Simulation summary

[MACE-MPA-0+D3(BJ) (machine-learned potential)] Sb4SeTe5 in P2/m, As substituting for Se, 1 in 4: substitutional energy = 0.94 eV
[optB88-vdW] InSb3Se3Te3, Te_Se× (site 1 of 3) in a sheet, 20 atoms/cell (remark: doubtful): VBM depth below vacuum = 5.47 eV